Within DFT-PBE, the (11-20) surface of In2AlAsSb2 [P3m1] (6.7 Å film) is found to have a surface energy per unit area of 0.4 J m-2.
Within PET-OMat-S (machine-learned potential), the (010) surface of MnP-type PdSi [Pnma] (6.9 Å film) is found to have a surface energy per unit area of 1.2 J m-2.